Simulation summary

Mo (molybdenum) (Im-3m, cubic), suspended (111)-oriented film, 0.18 nm in thickness,, thickness of 2 atomic planes by PBEsol on rescaled r2SCAN geometries (remark: this method missed its lab check on elements' work functions; counted from a Fermi level inside its gap) => workfunction ϕ 4.47 eV
amorphous oxide with a metal composition of In:Ga:Zn = 5:1:3, In atom (neighbours O at 2.13, 2.23, 2.24, 2.25, 2.26 and 2.29 Å; nearest metal Ga at 3.34 Å; 2.57 Å from the defect) at interstitial H (charge +1; as a hydroxyl; nearest metals In at 2.6 Å, Zn at 2.6 Å, In at 2.6 Å, In at 2.6 Å and In at 2.7 Å) by r2SCAN ΔSCF (remark: not checked against measurements; a learned potential made the glass; without the cell's charged background, about 0.2 eV higher per unit of positive charge) => In 3d BE shift vs. mean In BE of the defect-free film 0.28 eV
bare TiN(100), MoCl5 adsorbed on a full inhibitor layer of CF3COOH (bound by CF3COOH → C2O2F3* + ½ H2; 5.6 per nm²), less one molecule per cell,, 1.78 nm² cell by r2SCAN+rVV10 => shortest distance from the molecule's Cl to an inhibitor's F 3.09 Å, precursor Mo height above the top non-hydrogen atom of the undisturbed layer 2.0 Å, net molecular charge in the adsorbed state (Bader partitioning) -0.14 e
the reaction CHCHCCCHCHC* → CCHCHC* + CHCHC* on Ir(211) by harmonic transition-state theory on optB88-vdW//rev-vdW-DF2 (remark: the same calculation in rev-vdW-DF2 missed its lab check on barriers) => 200 °C forward rate constant, log10(k/s⁻¹) -0.5, 300 °C forward rate constant, log10(k/s⁻¹) 1.9, 400 °C forward rate constant, log10(k/s⁻¹) 3.6, common logarithm of the rate constant of the back reaction in s⁻¹ per site, at 300 °C and unit coverages -3.9
single Ir adatom on suspended graphene with one C vacancy, biaxially stretched by 2%, TS for passing through the sheet by r2SCAN+rVV10 (remark: the saddle is unconfirmed) => distance from the sheet's mid-plane 0.00 Å, Ir Bader charge 0.39 e, Ir magnetic moment (Hirshfeld) 0.00 Bohr magnetons, total magnetic moment 0 Bohr magnetons, nearest-neighbour Ir–C distance 1.77 Å, deformation energy of the sheet 1.33 eV
amorphous In-Ga oxide (In:Ga = 1:1), In atom (bonded to 6 O; 2.74 Å from the defect) at interstitial H (charge +1; as a hydroxyl; nearest metals Ga at 2.5 Å, Ga at 2.7 Å, In at 2.7 Å, In at 2.7 Å and Ga at 2.8 Å) by r2SCAN (remark: such values missed their lab check, which had only other elements; a learned potential made the glass) => QCC C_Q for In-115 -139 MHz, η_Q 0.36
amorphous oxide with a metal composition of In:Ga:Zn = 2:1:1, O atom (bonded to 3 In and 1 Zn at 1.97 to 2.26 Å), melt-quench model no. 2, without defects by r2SCAN with semicore states (remark: such values missed their lab check; a learned potential made the glass) => ¹⁷O QCC (C_Q) -1.31 MHz
the gas-phase reaction GaCl2(NHMe) → GaCl2 + NHMe by CCSD(T)//PBE0-D3(BJ) (remark: not checked against measurements) => DH_298 (bond dissociation enthalpy) 344.2 kJ/mol
O2_S substitutional complex in monolayer 1T-HfS2 without substrate by HSE06 (remark: such sites, shapes and spins missed their lab check) => N_↑ − N_↓ (q = +2) 0.0 Bohr magnetons, N_↑ − N_↓ (q = +1) 1 Bohr magnetons, N_↑ − N_↓ (q = 0) 0.0 Bohr magnetons, N_↑ − N_↓ (q = -2) 0.0 Bohr magnetons
α-cristobalite SiO2(101) with 4.9 single silanols per nm², N atom (in C7H10HfN; bonded to 2 C and Hf; accepting an H bond from O) of the adsorbed product of the step O-Hf(C5H5)(NMe2)2* → O-Hf(C5H5)(NMeCH2)* + HNMe2 (earlier: HfCp(NMe2)3 binds at O-H and loses NMe2 as HNMe2), coverage 0.61 per nm² by r2SCAN ΔSCF on r2SCAN+rVV10 geometries (remark: its lab check passed, but had no case like this; the product may have lower forms) => N 1s binding energy (referenced to the vacuum level of the adsorbate-free surface, calibrated to one measured line) 402.75 eV
reaction Hdmap* → dmap* + H* on Ni/Si-terminated NiSi(111), Hdmap: 1-dimethylamino-2-propanol, dmap: 1-dimethylamino-2-propoxide by optB88-vdW//rev-vdW-DF2 (remark: not checked against measurements) => reaction energy at infinite separation of the adsorbed species -1.48 eV
the reaction SiF3I* → SiF2I* + F* on Si-terminated Mo3Si(110) by RPBE//rev-vdW-DF2 (remark: DFT didn't follow the whole path) => energy of the activated complex relative to the reactant in the gas phase 1.15 eV
removal of OH from gaseous GeCl2(OH)2 to leave GeCl2(OH) by B2GP-PLYP-D3(BJ)//ωB97X-D3(BJ) (remark: not checked against measurements) => BDE(0 K) 4.25 eV
Cu (copper) (Fm-3m, cubic), brittle cleavage along a (111) sheet of Be solutes occupying Cu lattice sites, 4.52 Be atoms/nm² (1 per 4 primitive surface cells), charge-neutral supercell, cleaved between atomic layers 2.06 Å apart by PBEsol on rescaled r2SCAN geometries (remark: the same calculation in r2SCAN missed its lab check) => change in relaxed ideal work of fracture per Be atom (energy at the new surface minus that in the bulk, negative if embrittling) 0.12 eV, relative change in relaxed work of separation with respect to the pure crystal 2.6 %
gas-phase reaction MoF(OH)4 → Mo(OH)4 + F by a collision-limit estimate on ωB97M-V//PBE0-D3(BJ) (remark: not checked against measurements) => upper limit of log10 k∞ (k∞ in s⁻¹) at 200 °C -30.8, upper limit of log10 k∞ (k∞ in s⁻¹) at 300 °C -22.3, upper limit of log10 k∞ (k∞ in s⁻¹) at 400 °C -16.4
the gas-phase dissociative ionization e⁻ + SbH2(OMe) → SbH(OMe) + H⁺ + 2 e⁻ by CCSD(T)//ωB97X-D3(BJ) (remark: not checked against measurements) => thermochemical threshold at 0 K 16.35 eV
wurtzite AlN with Mg on 33.3% of the cation sites and V on 16.7% of the cation sites, stress-free, one quasi-random Al24Mg16V8N48 cell, single domain by r2SCAN+rVV10 => clamped-ion component C33 of the elastic tensor 380 GPa
Co (cobalt metal) (P63/mmc, hexagonal), random distribution of interstitial carbon, 6.2 defects per 100 lattice sites, initialized ferromagnetically, no phonons, orientationally averaged by r2SCAN + Kubo-Greenwood on PBEsol geometries (remark: not checked against measurements; functionals differ widely on it; this functional tends to overestimate metals' moments) => ρ_0↑ (↑ = spin parallel to the starting moments) 69 μΩ-cm, spin-resolved residual resistivity for spin opposite to the starting magnetization 95 μΩ-cm
gas-phase reaction TiBr4 + HCl → TiBr3Cl + HBr by ωB97M-V//ωB97X-D3(BJ) (remark: this method missed its lab check on activation energies) => ΔH‡ (298 K, singlet path, vs. separated reactants) 59.8 kJ/mol
Pd (palladium) (Fm-3m, cubic), N–vacancy complex, vacancies in thermal equilibrium, N2 partial pressure of 1 bar, neglecting compound formation by r2SCAN+rVV10 on rescaled r2SCAN geometries (remark: not checked against measurements; run without spin, though r2SCAN would give the crystal moments) => base-10 logarithm of the solid solubility of nitrogen at 100 °C in atoms per matrix atom -33.2, base-10 logarithm of the solid solubility of nitrogen at 400 °C in atoms per matrix atom -20.0, base-10 logarithm of the solid solubility of nitrogen at 800 °C in atoms per matrix atom -13.8
dissociative electron attachment to gas-phase CF2Br2 yielding F⁻ and CFBr2 by B2GP-PLYP-D3(BJ)//ωB97X-D3(BJ) (remark: not checked against measurements) => thermochemical threshold at 0 K 1.37 eV
the reaction Ru(cyclo[CH2CHCHCHCHCH])(cymene)* → Ru(cymene)* + cyclo[CH2CHCHCHCHCH]* on Ru(10-11), cymene: p-cymene by harmonic transition-state theory on RPBE//rev-vdW-DF2 (remark: the barrier may be too low, as DFT didn't follow the whole path; the barrier may be far too high, as the path may not begin at the reactant's lowest pose) => 200 °C forward rate constant, log10(k/s⁻¹) 7.8, 300 °C forward rate constant, log10(k/s⁻¹) 8.8, 400 °C forward rate constant, log10(k/s⁻¹) 9.5, common logarithm of the rate constant of the back reaction in s⁻¹ per site, at 300 °C and unit coverages -4.5
amorphous InGaZnO4, In atom (bonded to 6 O; 3.04 Å from the defect) at interstitial H (charge +1; as a hydroxyl; nearest metals Zn at 2.3 Å, Ga at 2.4 Å, Zn at 2.8 Å, In at 3.0 Å and Ga at 3.1 Å) by HSE06 on r2SCAN geometries (remark: such values missed their lab check, which had only other elements; a learned potential made the glass; the structure isn't a minimum in HSE06; includes a lasting rearrangement of the glass) => QCC C_Q for In-115 106 MHz
4H-SiC (P63mc), Cl migration by the interstitial mechanism, path: the lowest for long-range travel within one plane, charge -1 by PBEsol (remark: not checked against measurements) => barrier height for migration 1.14 eV